| Formula | Space group | Functional | Result | measured |
|---|---|---|---|---|
| Ta2CuB2 | P2/c | r²SCAN | calculated band-gap energy 0.00 eV | - |
| orthorhombic erbium manganite | - | HSE | theoretical density 8.10 g cm⁻³ | ErMnO3 (hexagonal, P63cm): density = 7.2 g/cm³ (pycnometry) |